First-principles data

Formula, Symmetry, System, Method, Mean density of states in a window of roughly ±0.2 eV centred on E_F [states/eV per atom]
ScPt3, -, "(111) film, about 9 Å thick", DFT (LDA), 0.972
RhCu, P-6m2, "(11-20) slab, 4.0 Å film", DFT-PBEsol, 1.373